Simulation summary

clean (110) surface of molybdenum, band of the umbrella of CH3 bonded to three Mo (mixed with the antisymmetric deformation of CH3 bonded to three Mo; one mode per cell) at the reacting site after the step OMe* → O* + CH3* (earlier: OMe is adsorbed alone), computational cell 1.1 nm² in area by PBEsol (remark: not checked against measurements; the product may have lower forms) => infrared intensity (per cell, field normal to the surface) 17 km/mol
cubic yttrium oxide, interstitial H atom, N↑ − N↓ equivalent to 1 μB at q = 0 and 0 μB at q = -1, higher-lying local minimum at q = 0 by HSE06 + one-dimensional multiphonon theory (remark: one charge is never the lowest (negative U); such values missed their lab check badly, and real capture can be far faster) => direct multiphonon capture cross-section at 300 K (electron capture at charge 0) 4.4e-24 cm², direct multiphonon capture cross-section at 450 K (electron capture at charge 0) 3.2e-22 cm², direct multiphonon capture coefficient at 300 K (electron capture at charge 0) 7.1e-17 cm³/s, activation energy of the capture cross-section near 300 K (electron capture at charge 0) 0.25 eV
O vacancy near the SiO2/strained-Si0.75Ge0.25(110) interface, strain set by Si, 0.1 Å into the Si0.75Ge0.25 from interface 1, total charge +1, reaction: Si-H-Si → Si-Si + H on a nearby anion by r2SCAN + transition-state theory with a kT/h prefactor (remark: one path at one site in one model; the products have a lower arrangement; not checked against measurements) => log10 of the zero-point-corrected reverse rate per second (at 125 °C) -3.6, log10 of the zero-point-corrected reverse rate per second (at 400 °C) 3.4
wurtzite beryllium oxide (space group P63mc), substitutional Ir impurity at the Be site by r²SCAN (remark: the spin is unsure) => unpaired electrons (charge +3) 0.0, unpaired electrons (charge +2) 1, unpaired electrons (charge +1) 2, unpaired electrons (charge -1) 2, unpaired electrons (charge -2) 1, unpaired electrons (charge -3) 0.0
Ru(0001), with a quarter layer of O in hcp hollows (2×2), band of the symmetric Ru-C stretch of CH bonded to two C and Ru (one mode per cell) at the reacting site after the step RuCp2 → Ru(C5H5)* + C5H5*, 1.0 nm² cell by rev-vdW-DF2 (remark: such values missed their lab check in r2SCAN+rVV10; another conformer than in r2SCAN+rVV10; the product may have lower forms) => harmonic wavenumber 334 cm-1
InAlP2 (P-4m2) with Si on 6.25% of the Al sites (6.8×10²⁰ cm⁻³), ordered alloy, periodic array of neutral dopants, at the undoped r2SCAN lattice, no spin-orbit coupling by r²SCAN (remark: not checked against measurements; the sampled k-points may miss some valleys) => Fermi level above the conduction band edge 0.215 eV
the gas-phase protolysis WH2Cl3 + H2 → WH3Cl2 + HCl by ωB97X-D3(BJ) (remark: a structure keeps a stray imaginary mode) => activation entropy at 298 K and 1 bar (from separated reactants, doublet path) -133.4 J/(mol K), zero-point contribution to the activation enthalpy (from separated reactants, doublet path) 11.1 kJ/mol
step in which adsorbed cyclo[CH2CH2CH2CH2CHCH] gives up H to the Si/Ti-terminated TiSi2(131) surface of the C54 phase (axes a < b < c), leaving cyclo[CH2CH2CH2CHCHCH]* by optB88-vdW//rev-vdW-DF2 (remark: the same calculation in rev-vdW-DF2 missed its lab check) => activation barrier from the adsorbed reactant 0.41 eV, energy of the transition state relative to the gas-phase reactant -0.76 eV
bare GaN(10-10), surface N atom (bonded to 3 Ga, and to Si of the adsorbate; level with the adsorbate-free surface's top heavy atom; one of 2 alike) beside reacted Si2H6 (split into H4Si2 (on N) and 2 × H (on Ga)), coverage 1.01 per nm² by r2SCAN+rVV10 (remark: other products may be lower) => shortest bond length N-Ga 1.96 Å, longest bond length N-Ga 2.04 Å, bond length N-Si (to the adsorbate) 1.74 Å
SiH2Cl2 adsorption complex on hydroxylated m-ZrO2(-111) (2.3 terminal OH/nm², 2.3 bridging OH/nm², 2.3 H2O/nm²), coverage 0.75 per nm², reacted: split into SiH2 (on O) and 2 × Cl (on Zr), 2 Si-Cl bonds opened by rev-vdW-DF2//r2SCAN+rVV10 (remark: not checked against measurements; other products may be lower) => reactive adsorption energy from the gas (negative if exothermic) -1.58 eV
AlMo3 (space group Pm-3n), Ru diffusing by the vacancy mechanism, on the Mo sublattice, in a pair with one Mo vacancy by r²SCAN (remark: not checked against measurements) => solute-vacancy binding energy (positive if they attract) 0.36 eV
hydrogenated silicon-rich silicon nitride (SRN, a-SiN:H, H atomic fraction 13%) represented by Si52N56H16, reaction Si-H + H2 → Si-H + H2 of one molecule with one Si-H bond, attacked Si[1H, 2N, 1Si] on a typical 1.46 Å bond, leaving H[1Si] by r2SCAN+rVV10 (remark: the glass is a bond-switching model; other bonds change too) => zero-point correction to the transition-state energy (relative to the free gas and the empty glass) 0.11 eV
gaseous AlMe2(NMe3), name: dimethyl(trimethylamine)aluminium by binary-encounter-Bethe (BEB) theory on G0W0 levels//ωB97X-D3(BJ) (remark: not checked against measurements) => total electron-impact ionization cross section at 8 eV 0.786 Å², total electron-impact ionization cross section at 10 eV 1.54 Å², total electron-impact ionization cross section at 12 eV 2.53 Å², total electron-impact ionization cross section at 15 eV 4.82 Å², total electron-impact ionization cross section at 20 eV 9.67 Å², total electron-impact ionization cross section at 30 eV 16.5 Å²
clean NiAl(110), surface Ni atom (bonded to 6 Al and 4 Ni, and to Mg of the adsorbate; 0.1 Å below the adsorbate-free surface's top heavy atom; one of 2 alike) beside adsorbed MgCp2 (with a ligand detached from its metal), 1.08 nm⁻² coverage by PBEsol ΔSCF on r2SCAN+rVV10 geometries (remark: its lab check passed, but had no case like this; partly dissociated, with a bond stretched by over 18%) => core-level Ni 2p3/2 binding energy (from the Fermi level, calibrated to one measured line) 852.67 eV, core-level Ni 2p3/2 binding-energy shift (relative to the substrate's own line) -0.20 eV
hydrogen interstitial defect in amorphous Ga-Sn-Zn oxide of metal composition Ga:Sn:Zn = 1:2:4, EF = E_CBM, μ = ½E(H2) by r²SCAN (remark: a learned potential made the glass; not checked against measurements) => standard deviation over sites of the formation energy (charge +1) 0.21 eV, standard deviation over sites of the formation energy (charge -1) 0.33 eV, standard deviation over sites of the formation energy (charge -1, counting only the hydride at -1) 0.30 eV
amorphous phase of In-Ga-Zn-O with 5:1:6 cation stoichiometry, In atom (bonded to 5 O at 2.08 to 2.15 Å), pristine, quenched model 5 by r²SCAN (remark: such values missed their lab check, which had only other elements; a learned potential made the glass) => quadrupole coupling C_Q of ¹¹⁵In 245 MHz, field-gradient asymmetry η 0.40